Within HSE06, Pt₇MnGe₂ in I4/mmm is found to have a DOS within ~0.2 eV of E_F of 0.376 states/eV per atom, a spin polarization near E_F of -10.46 % and a highest spin moment of any atom of 4.441 Bohr magnetons. A (0 1 0)-oriented surface of TiZr₂N in Immm (film 4.1 angstroms in thickness) was studied in HSE06, where its DOS within ~0.2 eV of E_F equals 0.482 states/eV per atom.